Calculated properties

formula; symmetry; case; theory; remark; result
HgGa4As4Se; R3m; Se-site Br, 1 out of 4; PET-OMat-S (machine-learned potential); -; energy of substitution -0.26 eV
LaPt3B; P4mm; Pt-site Au (9-fold site), with 5.56% gold; r2SCAN+SOC; -; DOS near EF (about ±0.4 eV) 0.266 states/eV per atom
HfZr3Ni4Ge4; Pm; -; PET-OMat-S (machine-learned potential); -; ΔHf -0.77 eV/atom
YMn4Al8; I4/mmm; Mn-site Fe, with 12.5% iron; GGA-PBEsol; doubtful: the cell isn't fully relaxed; "DOS near EF (about ±0.4 eV) 0.741 states/eV per atom; degree of spin polarisation around EF -0.76 %; net spin magnetisation per cell 13.23 Bohr magnetons; largest on-site spin moment 1.948 Bohr magnetons"